DFT results

[r2SCAN] reduced-density amorphous InGaZnO4 (ρ = 5.24 g cm⁻³), O atom (bonded to 3 In and 1 Zn; 2.85 Å from the defect) at an O vacancy (charge 0; the missing O was bonded to 2 In and 2 Zn; nearest metals In at 1.5 Å, Zn at 2.3 Å, In at 2.3 Å, Zn at 3.3 Å and Ga at 3.4 Å) (remark: such values missed their lab check; a learned potential made the glass): quadrupole coupling C_Q of ¹⁷O = 2.70 MHz, field-gradient asymmetry η = 0.27